Simulation summary

Formula; System; Method; Remark; Energy shift on doping of the lowest component of the split conduction band minimum [eV]; Spectral weight of the lowest level of the split conduction band edge [%]; Change in energy on doping of the second-lowest level arising from the conduction band edge splitting [eV]; Bloch spectral weight of the next-to-lowest level of the split CB edge [%]
AlAs (F-43m) with S on 6.25% of the As sites (1.4×10²¹ cm⁻³); periodic array of neutral dopants, at the undoped r2SCAN lattice, no spin-orbit coupling; TASK on r2SCAN geometries; not checked against measurements; -0.233; 32; -0.092; 66